DFT results

Compound & Space group & System & Theory & Result \\
\hline
WMoSe4 & Cm & sheet, 2 layers & PET-OMat-S+D3(BJ) (machine-learned potential) & cleavage energy 0.6 J m⁻² \\
Ti2GaAl & Pmmm & neutral Ga vacancy, 32-atom cell & DFT-PBE & electronic DOS in a window of about ±0.4 eV centered on the Fermi energy 0.877 states/eV per atom \\